the reaction CH2CHCHCCCH2* → CH2CCCHCHCH* + H* on Al/Ir-terminated IrAl(110) by RPBE//rev-vdW-DF2 (remark: not checked against measurements) → reaction energy (each species adsorbed separately) -0.05 eV